| Crystal | Space group | Method | Result |
|---|---|---|---|
| Na3Li2NpO6 | C2/m, no. 12 | DFT-r2SCAN | average Bader volume of Na 7.8 Å^3; average Bader volume of Li 3.2 Å^3; average Bader volume of Np 13.0 Å^3; average Bader volume of O 15.6 Å^3 |
| Hf4CoNiP2 | Pm, no. 6 | DFT-r2SCAN | magnitude of the Ni quadrupole coupling constant 10.8 MHz; highest nuclear quadrupole resonance frequency of nickel 5.93 MHz |
| HfCu2Au | Pmmn, no. 59 | DFT-r2SCAN | ħω_p (intraband, unscreened) 4.26 eV; lowest of the three principal unscreened plasma energies 3.60 eV; ħω of the lowest plasmon 6.53 eV; solar absorptance at zero transmittance 46 %; T_lum (film thickness 10 nm) 26 %; hyperbolic bandwidth 0.00 eV |
| TlYHgS3 | Cmcm, no. 63 | r2SCAN+rVV10 | energy above hull (E_hull) 57 meV per atom; E_coh 3.96 eV per atom; theoretical density 6.28 g/cm3; heat of formation with spin-orbit effects included -1.163 eV per atom |
| Ba2Ag4Zn3In | P-4m2 | DFT-r2SCAN | resistivity–mean free path product along the worst axis 30.7 ×10⁻¹⁶ Ω m² |
| BaMnCuAs2 | I-4m2, no. 119 | DFT-r2SCAN | Cu–As nearest-neighbor distance 2.49 angstrom; Mn–As nearest-neighbor distance 2.49 angstrom; Ba–As nearest-neighbor distance 3.46 angstrom |
| CaCd3(CO3)4 | R32, no. 155 | r2SCAN shifted to the HSE06 gap | n(E ⊥ c) at 589 nm 1.77; real part of the refractive index for E ∥ c at 589 nm 1.59 |
| Cs2KAg3As2 | R-3m, no. 166 | r2SCAN+rVV10 | average Bader volume of Cs 36.3 Å^3; average Bader volume of K 25.9 Å^3; average Bader volume of Ag 26.5 Å^3; average Bader volume of As 36.0 Å^3 |